First-principles data

compound, space group, system, method, remark, E_surf [J/m^2], experimental value
Sc2InN3, P-3m1, "(10-10) surface, 8.4 Å film", r2SCAN, -, 3.04, -
orthorhombic CaPtGa (010), Pnma, 4.4 Å slab, PBEsol, -, 1.00, -
1T-platinum ditelluride (11-20), -, 6.1 Å slab, MACE-MPA-0 (machine-learned potential), -, 0.60, -
Fe3PtNi2, Cmmm, "(100) surface, 3.7 Å film", SevenNet-0 (machine-learned potential), -, 1.79, -
orthorhombic diindium trioxide (010), Pbcn, 8.3 Å slab, PBEsol, -, 1.42, -
cubic elemental cadmium (111), Fm-3m, 22.7 Å slab, PBE, doubtful: it includes the strain energy of another functional's geometry, 0.26, Cd (phase not stated): mean surface energy = 0.67 J/m² (573 K)
fcc metallic silver (111), -, 9.6 Å slab, PET-OMAD-S (machine-learned potential), -, 0.99, Ag (Fm-3m): mean surface energy = 1.14 J/m² (crystal-vapor)
beta-gallium sesquioxide (100), -, 6.0 Å slab, MACE-MPA-0 (machine-learned potential), -, 0.39, -